Simulation summary

With r2SCAN+rVV10, we obtain for Ge2SeTe in Cm a mean distance from the Ge site to its 5 nearest neighbours of 2.975 Å.